DFT results

Within LDA, SnMoS$_4$ in Cm, #8 is found to have a mean density of states in a window of roughly ±0.2 eV centred on E$_F$ of 0.347 states/eV per atom.